DFT results

At the r2SCAN level, 211 MAX phase Ta₂AlC shows a mass density of 11.67 g/cm^3, a decomposition energy (negative if stable) of 5 meV per atom, a cohesion energy of 7.37 eV per atom and a N(EF) of 0.31 per eV per atom. Experimentally, it has a density of 11.82 g/cm³. At the r2SCAN level, CoRu₈ (I4/mmm) shows a mass density of 12.00 g/cm^3, a decomposition energy (negative if stable) of 156 meV per atom, a cohesion energy of 5.97 eV per atom and a N(EF) of 0.98 per eV per atom. At the r²SCAN+rVV10 level, Mg₂ZnO₃ (P3̄m1) shows a mass density of 4.79 g/cm^3, a decomposition energy (negative if stable) of 26 meV per atom and a cohesion energy of 4.86 eV per atom. According to r²SCAN+U, Li₂NiO₂F (C2/m) has a mass density of 4.14 g/cm^3 and a decomposition energy (negative if stable) of 8 meV per atom. At the r2SCAN level, B1 potassium hydride shows a mass density of 1.47 g/cm^3, a decomposition energy (negative if stable) of -90 meV per atom and a cohesion energy of 1.88 eV per atom. Measurements on it find a density of 1.47 g/cm³ (B1) and a cohesive energy of 1.89 eV per atom. According to revTPSS, La₄Sb₂Te (I4/mmm) has a mass density of 6.58 g/cm^3 and a N(EF) of 0.53 per eV per atom. According to r2SCAN, spinel ZnCr2S4 (Fd-3m) has a mass density of 3.95 g/cm^3, a decomposition energy (negative if stable) of -46 meV per atom and a cohesion energy of 3.97 eV per atom. In experiments on it, the density is 4.04 g/cm³ (kalininite). At the r²SCAN+rVV10 level, MgAl2S4 (P-3m1) shows a mass density of 2.39 g/cm^3, a decomposition energy (negative if stable) of 36 meV per atom and a cohesion energy of 4.46 eV per atom. At the r2SCAN level, V2Si2O7 (P-1) shows a mass density of 3.79 g/cm^3, a decomposition energy (negative if stable) of 57 meV per atom and a cohesion energy of 6.30 eV per atom. At the r²SCAN+rVV10 level, TiTe₃ (titanium tritelluride) (P2₁/m) shows a mass density of 6.53 g/cm^3, a decomposition energy (negative if stable) of 42 meV per atom, a cohesion energy of 3.66 eV per atom and a N(EF) of 0.34 per eV per atom. At the r²SCAN+U level, CsO₃ (cesium ozonide) (P2₁/c) shows a mass density of 3.67 g/cm^3 and a decomposition energy (negative if stable) of 3 meV per atom. At the r2SCAN level, Co₂FeGa (Fm3̄m) shows a mass density of 8.88 g/cm^3, a decomposition energy (negative if stable) of -14 meV per atom, a cohesion energy of 4.48 eV per atom and a N(EF) of 0.34 per eV per atom. At the r²SCAN+rVV10 level, ordered GaSe₀.₅S₀.₅ (P3̄m1) shows a mass density of 4.51 g/cm^3, a decomposition energy (negative if stable) of 11 meV per atom and a cohesion energy of 3.67 eV per atom. At the r2SCAN level, Bi2Fe4O9 (Pbam) shows a mass density of 6.41 g/cm^3, a decomposition energy (negative if stable) of -1 meV per atom and a cohesion energy of 4.81 eV per atom. In the lab, Bi2Fe4O9 (Pbam) shows a density of 6.51 g/cm³ (orthorhombic, ceramic). At the r2SCAN level, Dy₃NiSn₃ (Imm2) shows a mass density of 8.50 g/cm^3, a decomposition energy (negative if stable) of 94 meV per atom and a N(EF) of 0.72 per eV per atom. At the r2SCAN level, ordered CuAlTe₁.₅Se₀.₅ (C2) shows a mass density of 5.16 g/cm^3, a decomposition energy (negative if stable) of 14 meV per atom and a cohesion energy of 3.53 eV per atom. According to r2SCAN, Ag₃ZnIn (P1̄) has a mass density of 9.44 g/cm^3, a decomposition energy (negative if stable) of 33 meV per atom, a cohesion energy of 2.51 eV per atom and a N(EF) of 0.23 per eV per atom. According to r²SCAN+rVV10, As2Te2S (R-3m) has a mass density of 5.66 g/cm^3, a decomposition energy (negative if stable) of 31 meV per atom and a cohesion energy of 2.88 eV per atom. According to r2SCAN, Sr₂PdIn₃ (P3m1) has a mass density of 5.98 g/cm^3, a decomposition energy (negative if stable) of 89 meV per atom and a N(EF) of 0.53 per eV per atom. At the r2SCAN level, Ce₂O₂(CN₂) (P3̄m1) shows a mass density of 5.21 g/cm^3, a decomposition energy (negative if stable) of -37 meV per atom and a cohesion energy of 6.68 eV per atom. According to r²SCAN+rVV10, Li₃MgGe (R3m) has a mass density of 2.32 g/cm^3, a decomposition energy (negative if stable) of 61 meV per atom, a cohesion energy of 2.43 eV per atom and a N(EF) of 0.19 per eV per atom. At the r²SCAN+rVV10 level, Mg2HgTe3 (Cc) shows a mass density of 5.17 g/cm^3, a decomposition energy (negative if stable) of 12 meV per atom and a cohesion energy of 2.71 eV per atom. At the r2SCAN level, Ho₂O₂S (holmium oxysulfide) (P3̄m1) shows a mass density of 8.13 g/cm^3 and a decomposition energy (negative if stable) of -109 meV per atom. As measured, it has a density of 8.02 g/cm³ (X-ray). According to r2SCAN, Pr₂Cd₅ (Ibam) has a mass density of 7.77 g/cm^3, a decomposition energy (negative if stable) of 43 meV per atom and a N(EF) of 0.38 per eV per atom.